Within PBE+D3(BJ), BaPbO$_{2}$ [R$\bar{3}$m, #166] is found to have a lowest optical phonon frequency at Γ (imaginary shown as negative) of -120.7 1/cm.
Mg3CdO4 [Pm-3m] (at 4.5 GPa) was studied in PBEsol, where its lowest optical phonon frequency at Γ (imaginary shown as negative) equals 137.9 1/cm, its mean clamped-ion dielectric constant equals 3.894, its directionally averaged long-wavelength refractive index equals 1.973 and its refractive index difference n$_{e}$ − n$_{o}$ equals 0.000.
Within r2SCAN, NaCsTe [P4/nmm, #129] is found to have a lowest optical phonon frequency at Γ (imaginary shown as negative) of -74.94 1/cm.
Sr2TiNbO6 [P4/mmm] (+3% biaxial strain in the (001) plane) was studied in MACE-MPA-0 (machine-learned potential), where its lowest optical phonon frequency at Γ (imaginary shown as negative) equals -46.75 1/cm.
Within MACE-MPA-0 (machine-learned potential), Sr$_{2}$NbZrS$_{2}$O$_{4}$ [I4/m, #87] is found to have a lowest optical phonon frequency at Γ (imaginary shown as negative) of -116.4 1/cm.
Within SevenNet-l3i5 (machine-learned potential), Sn$_{2}$GeSi$_{3}$N$_{8}$ [Pm, #6] is found to have a lowest optical phonon frequency at Γ (imaginary shown as negative) of 81.87 1/cm.
ScNbMo2 [P2/m] was studied in PET-MAD-S 1.6 (machine-learned potential), where its lowest optical phonon frequency at Γ (imaginary shown as negative) equals 146.3 1/cm.
AlB2-type YSi$_{2}$ (+1% equibiaxial strain in (0001)) was studied in PET-OMAD-S (machine-learned potential), where its lowest optical phonon frequency at Γ (imaginary shown as negative) equals 165.0 1/cm.
Sc$_{2}$AlN$_{3}$ [P$\bar{3}$m1, #164] (+0.8% [0001] uniaxial strain) was studied in PBEsol, where its lowest optical phonon frequency at Γ (imaginary shown as negative) equals 181.5 1/cm.
Within r2SCAN, a free-standing 2D crystal of PbSe is found to have a lowest optical phonon frequency at Γ (imaginary shown as negative) of 23.20 1/cm.
Within SevenNet-0 (machine-learned potential), Sr2HfRuO6 [I4/m] is found to have a lowest optical phonon frequency at Γ (imaginary shown as negative) of -57.68 1/cm.
Within PET-OMat-S (machine-learned potential), W$_{3}$Ru$_{3}$P$_{2}$ [Pm, #6] is found to have a lowest optical phonon frequency at Γ (imaginary shown as negative) of 82.87 1/cm.
HfGe$_{2}$SiO$_{8}$ [Cmm2, #35] was studied in PET-MAD-S 1.6 (machine-learned potential), where its lowest optical phonon frequency at Γ (imaginary shown as negative) equals 104.9 1/cm.
LaScAl$_{2}$O$_{6}$ [I$\bar{4}$2m, #121] was studied in MACE-MPA-0 (machine-learned potential), where its lowest optical phonon frequency at Γ (imaginary shown as negative) equals -223.7 1/cm.
GeTi$_{3}$O$_{8}$ [P312, #149] (-4.5% strain along the [0001] axis, no transverse cell relaxation) was studied in rigid-ion Morse (force field), where its lowest optical phonon frequency at Γ (imaginary shown as negative) equals -85.67 1/cm.
Mg$_{4}$Se$_{3}$S [Pm$\bar{3}$m, #221] (strained +3.6% in shear between [001] and [110]) was studied in PBE, where its lowest optical phonon frequency at Γ (imaginary shown as negative) equals 78.33 1/cm, its mean clamped-ion dielectric constant equals 6.257 and its directionally averaged long-wavelength refractive index equals 2.501.
Within PBEsol, monoclinic NaOH (-1% equibiaxial strain in (001)) is found to have a lowest optical phonon frequency at Γ (imaginary shown as negative) of -368.8 1/cm, a mean clamped-ion dielectric constant of 2.437 and a directionally averaged long-wavelength refractive index of 1.561. In the lab, unstrained NaOH (orthorhombic, Cmcm) shows a refractive index of 1.47 (at 589 nm, middle principal value).
Within PBE, LaBiGa$_{2}$O$_{6}$ [R3, #146] is found to have a lowest optical phonon frequency at Γ (imaginary shown as negative) of 90.54 1/cm, a mean clamped-ion dielectric constant of 5.645, a directionally averaged long-wavelength refractive index of 2.376 and a refractive index difference n$_{e}$ − n$_{o}$ of -0.078.
cubic SrTiO$_{3}$ (+4.5% equibiaxial strain in (001)) was studied in PBEsol, where its lowest optical phonon frequency at Γ (imaginary shown as negative) equals -278.7 1/cm.
Li4PdCdGa2 [R3m] was studied in PET-OMAD-S (machine-learned potential), where its lowest optical phonon frequency at Γ (imaginary shown as negative) equals 69.12 1/cm.
Within PBE, wurtzite GaN [P6$_{3}$mc, #186] is found to have a lowest optical phonon frequency at Γ (imaginary shown as negative) of 136.5 1/cm.
Within PET-OMAD-S (machine-learned potential), tetragonal WSi2 [I4/mmm] is found to have a lowest optical phonon frequency at Γ (imaginary shown as negative) of 258.2 1/cm.
Within SevenNet-l3i5+D3(BJ) (machine-learned potential), CaHBr [P4/nmm, #129] (+2% equibiaxial strain in (001)) is found to have a lowest optical phonon frequency at Γ (imaginary shown as negative) of 84.23 1/cm.
AlB2-type ScB$_{2}$ [P6/mmm, #191] (+2% [11$\bar{2}$0] uniaxial strain) was studied in r2SCAN, where its lowest optical phonon frequency at Γ (imaginary shown as negative) equals 411.9 1/cm.